BiSb₃S₆, 2D sheet
functional: PBE0@PBE
remark: doubtful
E_vac − E_CBM: 4.64 eV